formula & case & functional & remark & transition level above valence band of orthorhombic Hf0.5Zr0.5O2 (+2/+1) [eV] \\
\hline
an O vacancy near the interface of orthorhombic Hf0.5Zr0.5O2(100) on amorphous SiO2 & 0.7 Å into the orthorhombic Hf0.5Zr0.5O2 from interface 1 & r2SCAN & one site in one model; a lower state of another sort isn't counted; the same calculation in HSE06 missed its lab check & 3.58 \\